First-principles data

a (110)-oriented FeGa<sub>5</sub> surface (I4/mcm, #140) (terminated by 2 Ga, with Ga beneath) was studied in r²SCAN, where its work function Φ equals 4.5 eV.
Within r²SCAN, a (10-11)-oriented AlB2-type molybdenum diboride surface (B-terminated, with Mo beneath) is found to have a work function Φ of 4.9 eV.
Within r²SCAN, a (101)-oriented YPd<sub>5</sub>Ga<sub>2</sub> surface (I4/mmm, #139) (terminated by a half-occupied layer of Pd, with Pd and Ga beneath) is found to have a work function Φ of 4.4 eV.
The (101) surface of Rh2VSn (I4/mmm) (ending in V over Rh) was studied in r²SCAN, where its work function Φ equals 3.4 eV.
Within r²SCAN, a (100)-oriented Sc<sub>6</sub>Rh<sub>7</sub>Al<sub>16</sub> surface (Fm-3m, #225) (terminated by 4 Al, with Sc beneath) is found to have a work function Φ of 4.2 eV.
a (110)-oriented Ba<sub>2</sub>BiSb<sub>2</sub> surface (Immm, #71) (Sb-terminated, with 2 Ba beneath) was studied in r2SCAN+rVV10, where its work function Φ equals 3.8 eV.
a (010)-oriented FeCoB surface (Fmmm, #69) (terminated by a half-occupied layer of Fe, with 2 Co beneath) was studied in r²SCAN, where its work function Φ equals 4.2 eV.
The (10-10) surface of VMoC (P3m1) (ending in Mo over C) was studied in r²SCAN, where its work function Φ equals 3.5 eV.
The (10-11) surface of TiP-type HfP (P63/mmc) (ending in P over Hf and P) was studied in r²SCAN, where its work function Φ equals 4.0 eV.
The (101) surface of Hf2Co2Ir2GaAl (P-4m2) (ending in half a plane of Co over GaAl) was studied in r²SCAN, where its work function Φ equals 4.3 eV.
Within r²SCAN, a (001)-oriented SrAuZn<sub>3</sub> surface (I4mm, #107) (Zn-terminated, with 2 Zn beneath) is found to have a work function Φ of 4.2 eV.
Within r²SCAN, the (101) surface of ZrIn3 (I4/mmm) (ending in half a plane of In over In and Zr) is found to have a work function Φ of 4.2 eV.
Within r²SCAN, a (11-20)-oriented LaIr<sub>5</sub> surface (P6/mmm, #191) (terminated by a half-occupied layer of Ir, with LaIr<sub>3</sub> beneath) is found to have a work function Φ of 4.2 eV.
Within r²SCAN, the (100) surface of Nb6MnRh (Pm-3) (ending in half a plane of Nb over Nb2Mn) is found to have a work function Φ of 4.0 eV.
Within r²SCAN, a (001)-oriented Sc<sub>11</sub>Si<sub>10</sub> surface (I4/mmm, #139) (terminated by a half-occupied layer of Sc, with Si beneath) is found to have a work function Φ of 3.5 eV.
Within r²SCAN, a (001)-oriented α-ZrPt surface (ZrPt-terminated, with ZrPt beneath) is found to have a work function Φ of 4.0 eV.
a (10-10)-oriented VFeB surface (P-62m, #189) (Fe-terminated, with B beneath) was studied in r²SCAN, where its work function Φ equals 4.3 eV.
Within r2SCAN+rVV10, a (0001)-oriented SrCu surface (P6<sub>3</sub>/mmc, #194) (Sr-terminated, with 2 Cu beneath) is found to have a work function Φ of 2.8 eV.
Within r²SCAN, the (101) surface of V3Au2 (I4/mmm) (ending in Au over V) is found to have a work function Φ of 4.2 eV.
a (110)-oriented Mn<sub>5</sub>Ge<sub>2</sub> surface (Ibam, #72) (Mn-terminated, with Ge beneath) was studied in r²SCAN, where its work function Φ equals 4.4 eV.
Within r²SCAN, a (20-1)-oriented TlTi<sub>5</sub>Se<sub>8</sub> surface (C2/m, #12) (terminated by a half-occupied layer of Tl, with Se beneath) is found to have a work function Φ of 3.9 eV.
The (10-10) surface of Ni3Sn-type La3Al (P63/mmc) (ending in 2 La over Al) was studied in r²SCAN, where its work function Φ equals 2.8 eV.
Within r²SCAN, a (0001)-oriented CaCdSn surface (P-62m, #189) (Ca<sub>3</sub>Sn-terminated, with Cd<sub>3</sub>Sn<sub>2</sub> beneath) is found to have a work function Φ of 2.9 eV.
a (100)-oriented B2 YRh surface (Pm-3m, #221) (terminated by a half-occupied layer of Rh, with Y beneath) was studied in r²SCAN, where its work function Φ equals 3.6 eV.